DFT results

monoclinic LaSeBr (P2_1/c) by HSE06 => calculated smallest direct gap 3.25 eV
tetragonal Ba2HfSe4 (I4/mmm) by HSE06 => calculated smallest direct gap 1.34 eV
orthorhombic Li4CdN2 (Immm) by r2SCAN => calculated smallest direct gap 1.35 eV
orthorhombic Ca2TiO4 (Pbam) by HSE06 => calculated smallest direct gap 4.41 eV, D_calc 3.77 g/cm3, E_compound − E_competing phases 73 meV per atom
triclinic ThTe2I2 (P-1) by HSE06 => calculated smallest direct gap 1.94 eV
monoclinic SrSc2Te4 (P2/m) by HSE06 => calculated smallest direct gap 0.93 eV
SnS (Pmn21) by HSE06+D3 => calculated smallest direct gap 1.19 eV, D_calc 5.07 g/cm3; vs lab value: SnS (herzenbergite, Pnma): density = 5.197 g/cm³ (calculated from cell, X-ray); SnS (orthorhombic, Pnma): smallest direct gap = 1.3 eV
orthorhombic WOSCl2 (Imm2) by HSE06 => calculated smallest direct gap 2.89 eV